Simulation summary

formula & space group & case & functional & remark & result & experiment \\
\hline
Rb4Pd2As3P & Pm, monoclinic & - & r²SCAN & doubtful & average ε_∞ 6.658; n_avg (long-wavelength limit, mean over directions) 2.580 & - \\
Sc6InGaN8 & R3m, rhombohedral & - & PBEsol & doubtful & average ε_∞ 10.57; lattice thermal conductivity at 300 K, averaged over x, y and z 8.963 W m-1 K-1; lattice thermal conductivity perpendicular to the c axis at 300 K 10.31 W m-1 K-1; κ_L,c(300 K) 6.263 W m-1 K-1; average κ_L at 300 K (isotopically pure) 8.982 W m-1 K-1; n_avg (long-wavelength limit, mean over directions) 3.251 & - \\
Si5Ge & P21, monoclinic & - & r²SCAN & - & average ε_∞ 19.77; n_avg (long-wavelength limit, mean over directions) 4.447 & - \\
Cs2PoI6 & I4/m & +4.5% biaxial strain in the (001) plane, other dimensions held & r2SCAN+D3(BJ)-ATM & - & average ε_∞ 3.965; n_avg (long-wavelength limit, mean over directions) 1.991; optical anisotropy Δn (n_e − n_o) 0.007 & - \\
B2PAs & I-42d & -1.5% uniaxial strain along [110] & PBEsol & doubtful & average ε_∞ 9.695; n_avg (long-wavelength limit, mean over directions) 3.114 & - \\
high-pressure delta-vanadium pentoxide & - & shear strain of +1.5% between the [001] and [010] directions & r2SCAN+D3(BJ) & - & average ε_∞ 7.925; n_avg (long-wavelength limit, mean over directions) 2.815 & unstrained V2O5 (Pmmn): electronic permittivity 4, refractive index 2.42 \\
Cd3Al2GaSb3Te3 & Cm & - & PBEsol & doubtful & average ε_∞ 11.65; n_avg (long-wavelength limit, mean over directions) 3.413 & - \\
Ag2H6N2IBr & Pm, monoclinic & - & PBEsol & - & average ε_∞ 4.039; n_avg (long-wavelength limit, mean over directions) 2.010 & - \\